DFT results

Calculations on S migration along the Si⁰-Si³⁺-O path at the Si(001)/SiO2 interface under -1.5% strain (model B, entry 52, Si-Si bond length 2.36 Å, Si-O-Si bond angle 152°) with r2SCAN (VASP, on a learned potential's structure) yield a migration barrier of 3.08 eV.